Simulation summary

[DFT (r2SCAN)] NaY₂PS₂ [#164], carriers: holes, per-atom: 0.1: superconducting temperature with 0.1 holes per atom in r2SCAN = 0.0 K, superconducting temperature by anisotropic theory with 0.1 holes per atom in r2SCAN = 0.0 K, electron-phonon coupling λ with 0.1 holes per atom in r2SCAN = 0.21, logarithmic mean energy of the phonons that couple with 0.1 holes per atom in r2SCAN = 16.9 meV
[DFT (r2SCAN)] BeSi₃P₂ [#119], carriers: holes, per-atom: 0.1: superconducting temperature with 0.1 holes per atom in r2SCAN = 2.8 K, superconducting temperature by anisotropic theory with 0.1 holes per atom in r2SCAN = 2.8 K, electron-phonon coupling λ with 0.1 holes per atom in r2SCAN = 0.47, logarithmic mean energy of the phonons that couple with 0.1 holes per atom in r2SCAN = 29.7 meV